r2SCAN+rVV10 predicts that NaTl5Cl6 (space group C2/m, monoclinic) has a per-atom electron population of the occupied Tl(6s) states of 1.9, a Tl 6s-band center vs. VBM (occupied states) of -3.42 eV, a per-atom electron population of the occupied Tl(6p) states of 0.8, a per-atom electron population of the occupied Cl(3p) states of 5.5 and a Cl 3p-band center vs. VBM (occupied states) of -2.06 eV.
r²SCAN gives Ca2Ni3Ge (space group R-3m) a Ni NQCC (absolute value) of 8.52 MHz, a maximum nickel nuclear quadrupole resonance (NQR) frequency of 4.56 MHz, an EFG tensor eigenvalue Vzz for Ge of 1.80 ×10²¹ V/m², a Ge quadrupolar asymmetry parameter ηQ of 0.00, a Ge NQCC (absolute value) of 8.51 MHz and a maximum germanium nuclear quadrupole resonance (NQR) frequency of 1.42 MHz.